DFT results

We ran LAK on r²SCAN geometries on an O atom (bonded to 1 Ga and 2 Zn at 1.84 to 1.86 Å) in amorphous ternary oxide containing gallium and zinc in a mole ratio of 1 to 2 (defect-free, quenched sample 6) (remark: such values missed their lab check; a learned potential made the glass) and found that its quadrupole coupling C_Q of ¹⁷O is 3.08 MHz.
When an O atom (bonded to 1 In and 2 Ga at 1.83 to 2.19 Å) in amorphous In-Ga-Zn oxide (In:Ga:Zn = 2:3:1) (defect-free, quenched sample 8) is calculated with r²SCAN with semicore states (remark: such values missed their lab check; a learned potential made the glass), the quadrupole coupling C_Q of ¹⁷O is 5.23 MHz.
When an O atom (bonded to 3 In and 1 Ga; 2.68 Å from the defect) at an O vacancy holding one H (charge +1; as H on metal; the missing O was bonded to 2 In and 1 Ga; nearest metals In at 2.0 Å, Ga at 2.0 Å, In at 2.1 Å, Ga at 3.2 Å and Zn at 3.6 Å) in a-In–Ga–Zn–O with cation ratio In:Ga:Zn = 2:1:2 is calculated with r2SCAN (remark: such values missed their lab check; a learned potential made the glass; includes a lasting rearrangement of the glass), the quadrupole coupling C_Q of ¹⁷O is 2.44 MHz and the field-gradient asymmetry η is 0.30.
When an O atom (bonded to 2 In and 1 Ga; 2.59 Å from the defect) at an O vacancy with one H 3.0 Å away (charge -1; as H on metal; the missing O was bonded to 3 Ga; the metals nearest to the vacant site are Ga at 1.4 Å, Ga at 1.7 Å, Ga at 2.2 Å, Ga at 3.5 Å and Ga at 3.5 Å) in amorphous ternary oxide containing indium and gallium in a mole ratio of 1 to 5 is calculated with LAK on r²SCAN geometries (remark: such values missed their lab check; a learned potential made the glass; metals trap two of the electrons, and in HSE06 such forms are almost never as stable as charge +1; includes a lasting rearrangement of the glass), the quadrupole coupling C_Q of ¹⁷O is 5.65 MHz.
When an O atom (bonded to 1 Ga and 2 Zn; 2.51 Å from the defect) at an O vacancy (charge +2; the missing O was bonded to 1 Ga and 3 Zn; nearest metals Zn at 2.0 Å, Zn at 2.4 Å, Zn at 2.6 Å, Ga at 2.6 Å and Zn at 3.0 Å) in amorphous ternary oxide containing gallium and zinc in a mole ratio of 1 to 5 is calculated with LAK on r²SCAN geometries (remark: such values missed their lab check; a learned potential made the glass), the quadrupole coupling C_Q of ¹⁷O is 3.15 MHz.
When an O atom (bonded to 2 In and 2 Zn; 3.81 Å from the defect) at interstitial H (charge +1; as a hydroxyl; nearest metals Zn at 2.4 Å, Zn at 2.4 Å, Zn at 2.6 Å, In at 2.6 Å and In at 2.9 Å) in amorphous ternary oxide containing indium and zinc in a mole ratio of 1 to 3 is calculated with LAK on r²SCAN geometries (remark: such values missed their lab check; a learned potential made the glass; the sign means little, as η is near 1), the quadrupole coupling C_Q of ¹⁷O is -1.78 MHz.
When an O atom (bonded to 3 In; 2.51 Å from the defect) at an O vacancy (charge +2; the missing O was bonded to 4 In and 1 Zn; nearest metals In at 2.3 Å, In at 2.3 Å, Zn at 2.4 Å, In at 2.4 Å and In at 2.5 Å) in amorphous ternary oxide containing indium and zinc in a mole ratio of 2 to 1 is calculated with HSE06 on r²SCAN geometries (remark: such values missed their lab check; a learned potential made the glass), the quadrupole coupling C_Q of ¹⁷O is 5.41 MHz.
When an O atom (of a hydroxyl; neighbours Zn at 2.02 Å (which has 4 O), In at 2.18 Å (6 O), In at 2.37 Å (6 O); H at 0.992 Å; 0.99 Å from the defect) at interstitial H (charge +1; as a hydroxyl; nearest metals Zn at 2.4 Å, In at 2.6 Å, In at 2.7 Å, In at 3.0 Å and In at 3.1 Å) in amorphous ternary oxide containing indium and zinc in a mole ratio of 5 to 1 is calculated with LAK on r²SCAN geometries (remark: such values missed their lab check; a learned potential made the glass), the quadrupole coupling C_Q of ¹⁷O is -4.86 MHz and the field-gradient asymmetry η is 0.46.
When an O atom (bonded to 2 Ga and 1 Zn; 3.10 Å from the defect) at an O vacancy with one H 3.9 Å away (charge -1; as H on metal; the missing O was bonded to 2 Ga and 2 Zn; the metals nearest to the vacant site are Ga at 1.4 Å, Ga at 1.7 Å, Ga at 2.1 Å, Ga at 3.0 Å and Ga at 3.6 Å) in amorphous Ga-Zn oxide (Ga:Zn = 5:1) is calculated with LAK on r²SCAN geometries (remark: such values missed their lab check; a learned potential made the glass; metals trap two of the electrons), the quadrupole coupling C_Q of ¹⁷O is 5.64 MHz.
When an O atom (bonded to 3 Ga and 1 Zn at 1.96 to 2.01 Å) in a-In–Ga–Zn–O with cation ratio In:Ga:Zn = 1:4:1 (defect-free, quenched sample 5) is calculated with LAK on r²SCAN geometries (remark: such values missed their lab check; a learned potential made the glass), the quadrupole coupling C_Q of ¹⁷O is -2.75 MHz.
We ran HSE06 on r²SCAN geometries on an O atom (bonded to 1 In, 1 Ga and 1 Zn; 3.44 Å from the defect) at an O vacancy (charge 0; the missing O was bonded to 1 In and 2 Zn; nearest metals Zn at 1.6 Å, In at 1.6 Å, Zn at 1.9 Å, Ga at 3.4 Å and Ga at 3.6 Å) in a-In–Ga–Zn–O with cation ratio In:Ga:Zn = 1:2:1 (remark: such values missed their lab check; a learned potential made the glass; the sign means little, as η is near 1) and found that its quadrupole coupling C_Q of ¹⁷O is 4.07 MHz.
When an O atom (bonded to 1 Ga and 2 Zn; 3.87 Å from the defect) at interstitial H (charge -1; as a hydroxyl; nearest metals Ga at 2.4 Å, Zn at 2.5 Å, Zn at 2.5 Å, Ga at 2.8 Å and Ga at 3.0 Å) in amorphous ternary oxide containing gallium and zinc in a mole ratio of 1 to 1 is calculated with HSE06 on r²SCAN geometries (remark: such values missed their lab check; a learned potential made the glass; metals trap two of the electrons), the quadrupole coupling C_Q of ¹⁷O is 5.57 MHz.
When an O atom (bonded to 1 In and 3 Zn; 3.80 Å from the defect) at interstitial H (charge +1; as a hydroxyl; nearest metals Zn at 2.3 Å, Zn at 2.4 Å, Zn at 2.8 Å, Zn at 2.8 Å and Zn at 2.8 Å) in amorphous ternary oxide containing indium and zinc in a mole ratio of 1 to 5 is calculated with HSE06 on r²SCAN geometries (remark: such values missed their lab check; a learned potential made the glass), the quadrupole coupling C_Q of ¹⁷O is -4.67 MHz.
We ran LAK on r²SCAN geometries on an O atom (bonded to 3 In and 1 Ga; 3.99 Å from the defect) at an O vacancy (charge 0; the missing O was bonded to 2 In and 2 Zn; nearest metals Zn at 1.5 Å, In at 1.9 Å, In at 2.0 Å, Zn at 2.9 Å and Zn at 3.5 Å) in amorphous In-Ga-Zn oxide (In:Ga:Zn = 5:1:3) (remark: such values missed their lab check; a learned potential made the glass; the structure isn't a minimum in HSE06) and found that its quadrupole coupling C_Q of ¹⁷O is 2.58 MHz.
When an O atom (bonded to 1 In, 1 Ga and 1 Zn; 3.02 Å from the defect) at interstitial H (charge +1; as a hydroxyl; nearest metals Ga at 2.4 Å, Ga at 2.6 Å, Ga at 2.6 Å, In at 2.6 Å and In at 2.9 Å) in a-In–Ga–Zn–O with cation ratio In:Ga:Zn = 3:2:1 is calculated with HSE06 on r²SCAN geometries (remark: such values missed their lab check; a learned potential made the glass), the quadrupole coupling C_Q of ¹⁷O is 6.74 MHz.
We ran HSE06 on r²SCAN geometries on an O atom (bonded to 1 In and 2 Ga; 3.40 Å from the defect) at an O vacancy (charge 0; the missing O was bonded to 1 In, 2 Ga and 1 Zn; nearest metals In at 1.6 Å, Ga at 2.0 Å, Zn at 2.1 Å, Ga at 2.2 Å and Zn at 3.6 Å) in a-In–Ga–Zn–O with cation ratio In:Ga:Zn = 1:3:2 (remark: such values missed their lab check; a learned potential made the glass) and found that its quadrupole coupling C_Q of ¹⁷O is 5.02 MHz.
When an O atom (bonded to 2 Ga and 2 Zn; 3.86 Å from the defect) at an O vacancy holding one H (charge +1; as H on metal; the missing O was bonded to 2 Ga and 1 Zn; nearest metals Ga at 1.7 Å, Zn at 2.0 Å, Ga at 2.5 Å, Zn at 2.9 Å and Ga at 3.1 Å) in amorphous ternary oxide containing gallium and zinc in a mole ratio of 2 to 1 is calculated with r2SCAN (remark: such values missed their lab check; a learned potential made the glass; includes a lasting rearrangement of the glass), the quadrupole coupling C_Q of ¹⁷O is 2.88 MHz and the field-gradient asymmetry η is 0.68.
We ran r2SCAN on an O atom (bonded to 4 In; 3.59 Å from the defect) at an O vacancy (charge +2; the missing O was bonded to 3 In and 1 Ga; nearest metals Ga at 2.0 Å, In at 2.3 Å, In at 2.7 Å, In at 2.8 Å and In at 3.1 Å) in amorphous ternary oxide containing indium and gallium in a mole ratio of 3 to 1 (remark: such values missed their lab check; a learned potential made the glass) and found that its quadrupole coupling C_Q of ¹⁷O is 2.18 MHz and its field-gradient asymmetry η is 0.88.
We ran r²SCAN with semicore states on an O atom (bonded to 1 In and 3 Zn at 1.95 to 2.26 Å) in amorphous In-Zn oxide (In:Zn = 1:2) (defect-free, quenched sample 7) (remark: such values missed their lab check; a learned potential made the glass; the sign means little, as η is near 1) and found that its quadrupole coupling C_Q of ¹⁷O is -2.70 MHz.
When an O atom (bonded to 2 In, 1 Ga and 1 Zn; 3.07 Å from the defect) at an O vacancy (charge +2; the missing O was bonded to 3 In; nearest metals In at 2.3 Å, In at 2.4 Å, In at 2.8 Å, In at 3.6 Å and In at 3.6 Å) in a-In–Ga–Zn–O with cation ratio In:Ga:Zn = 4:1:1 is calculated with r2SCAN (remark: such values missed their lab check; a learned potential made the glass; includes a lasting rearrangement of the glass), the quadrupole coupling C_Q of ¹⁷O is -3.61 MHz and the field-gradient asymmetry η is 0.71.
We ran LAK on r²SCAN geometries on an O atom (bonded to 1 In and 2 Ga at 1.82 to 2.19 Å) in amorphous ternary oxide containing indium and gallium in a mole ratio of 1 to 2 (defect-free, quenched sample 4) (remark: such values missed their lab check; a learned potential made the glass) and found that its quadrupole coupling C_Q of ¹⁷O is 5.75 MHz.
We ran HSE06 on r²SCAN geometries on an O atom (bonded to 1 In and 2 Ga; 2.65 Å from the defect) at interstitial H (charge -1; as a hydroxyl; nearest metals Zn at 2.6 Å, Ga at 2.7 Å, In at 2.7 Å, In at 2.7 Å and Zn at 3.1 Å) in a-In–Ga–Zn–O with cation ratio In:Ga:Zn = 2:1:1 (remark: such values missed their lab check; a learned potential made the glass; it may ionize in a larger cell; metals trap two of the electrons, and in HSE06 such forms are almost never as stable as charge +1) and found that its quadrupole coupling C_Q of ¹⁷O is 6.01 MHz.
We ran HSE06 on r²SCAN geometries on an O atom (bonded to 3 In and 1 Ga; 3.19 Å from the defect) at interstitial H (charge +1; as a hydroxyl; nearest metals In at 2.5 Å, In at 2.6 Å, In at 2.7 Å, In at 2.7 Å and Ga at 3.2 Å) in amorphous ternary oxide containing indium and gallium in a mole ratio of 2 to 1 (remark: such values missed their lab check; a learned potential made the glass) and found that its quadrupole coupling C_Q of ¹⁷O is 3.99 MHz.
We ran LAK on r²SCAN geometries on an O atom (bonded to 2 In and 2 Zn; 3.14 Å from the defect) at an O vacancy holding two H (charge 0; as two H on metals; the missing O was bonded to 3 In; nearest metals In at 1.9 Å, In at 2.3 Å, In at 2.4 Å, Zn at 3.2 Å and Zn at 3.3 Å) in amorphous ternary oxide containing indium and zinc in a mole ratio of 1 to 1 (remark: such values missed their lab check; a learned potential made the glass; includes a lasting rearrangement of the glass) and found that its quadrupole coupling C_Q of ¹⁷O is 1.43 MHz.
We ran r2SCAN on an O atom (bonded to 2 In and 1 Ga; 2.69 Å from the defect) (the lower in coupling of 2 such) at an O vacancy holding two H (charge 0; as two H on metals; the missing O was bonded to 3 In and 1 Ga; nearest metals In at 1.9 Å, In at 2.1 Å, Ga at 2.4 Å, In at 2.5 Å and In at 3.9 Å) in amorphous ternary oxide containing indium and gallium in a mole ratio of 1 to 1 (remark: such values missed their lab check; a learned potential made the glass) and found that its quadrupole coupling C_Q of ¹⁷O is 4.42 MHz and its field-gradient asymmetry η is 0.53.
When an O atom (bonded to 3 In and 1 Zn at 2.07 to 2.32 Å) in a-In–Ga–Zn–O with cation ratio In:Ga:Zn = 3:1:1 (defect-free, quenched sample 7) is calculated with LAK on r²SCAN geometries (remark: such values missed their lab check; a learned potential made the glass), the quadrupole coupling C_Q of ¹⁷O is 2.27 MHz.
When an O atom (bonded to 2 Ga and 1 Zn; to 2 Ga and 2 Zn without the defect; 3.23 Å from the defect) at an O vacancy (charge +2; the missing O was bonded to 2 Ga and 2 Zn; nearest metals Zn at 2.1 Å, Ga at 2.5 Å, Zn at 2.5 Å, Ga at 3.3 Å and Ga at 3.3 Å) in a-In–Ga–Zn–O with cation ratio In:Ga:Zn = 1:3:6 is calculated with r2SCAN (remark: such values missed their lab check; a learned potential made the glass; includes a lasting rearrangement of the glass), the quadrupole coupling C_Q of ¹⁷O is 5.21 MHz and the field-gradient asymmetry η is 0.41.
We ran r2SCAN on an O atom (bonded to 1 In and 2 Zn; to 2 In and 2 Zn without the defect; 3.73 Å from the defect) at interstitial H (charge +1; as a hydroxyl; nearest metals In at 2.6 Å, In at 2.6 Å, Zn at 2.7 Å, Zn at 2.7 Å and In at 3.0 Å) in a-In–Ga–Zn–O with cation ratio In:Ga:Zn = 5:1:6 (remark: such values missed their lab check; a learned potential made the glass) and found that its quadrupole coupling C_Q of ¹⁷O is 6.00 MHz and its field-gradient asymmetry η is 0.08.
When an O atom (bonded to 1 In, 1 Ga and 1 Zn; 3.35 Å from the defect) at interstitial H (charge -1; as a hydroxyl; nearest metals Zn at 2.4 Å, Zn at 2.5 Å, Zn at 2.6 Å, Zn at 2.7 Å and In at 2.8 Å) in a-In–Ga–Zn–O with cation ratio In:Ga:Zn = 1:1:2 is calculated with HSE06 on r²SCAN geometries (remark: such values missed their lab check; a learned potential made the glass; it may ionize in a larger cell; metals trap two of the electrons, and in HSE06 such forms are almost never as stable as charge +1), the quadrupole coupling C_Q of ¹⁷O is 4.60 MHz.
We ran LAK on r²SCAN geometries on an O atom (bonded to 4 In at 2.16 to 2.58 Å) in a-In–Ga–Zn–O with cation ratio In:Ga:Zn = 10:1:1 (defect-free, quenched sample 6) (remark: such values missed their lab check; a learned potential made the glass) and found that its quadrupole coupling C_Q of ¹⁷O is 3.03 MHz.
When an O atom (bonded to 4 In; 3.10 Å from the defect) at an O vacancy holding one H (charge +1; as H on metal; the missing O was bonded to 4 In; nearest metals In at 2.0 Å, In at 2.4 Å, In at 2.5 Å, In at 2.6 Å and In at 3.4 Å) in In2O3 (amorphous) is calculated with LAK on r²SCAN geometries (remark: such values missed their lab check; a learned potential made the glass), the quadrupole coupling C_Q of ¹⁷O is -1.61 MHz.
We ran HSE06 on r²SCAN geometries on an O atom (bonded to 1 In and 3 Zn; 3.23 Å from the defect) at an O vacancy with one H 2.3 Å away (charge -1; as H on metal; the missing O was bonded to 1 In and 2 Ga; the metals nearest to the vacant site are Ga at 1.5 Å, Zn at 1.6 Å, Zn at 2.3 Å, Ga at 2.5 Å and Ga at 3.0 Å) in InGaZnO4 (amorphous) (remark: such values missed their lab check; a learned potential made the glass; metals trap two of the electrons, and in HSE06 such forms are almost never as stable as charge +1) and found that its quadrupole coupling C_Q of ¹⁷O is -1.83 MHz.